Formula	Space group	Method	Remark	Result
trigonal SnBi4Te7	P-3m1	HSE06@PBE	doubtful: the step to a band edge, which was taken from another method's bands, may not hold here	computed band gap 0.6 eV
cubic MnTi2O4	Fd-3m	DFT (PBEsol)	-	density of states within about 0.4 eV of the Fermi level 0.532 states/eV per atom; spin polarisation near the Fermi level -31.20 %; largest spin moment on one atom 3.592 μB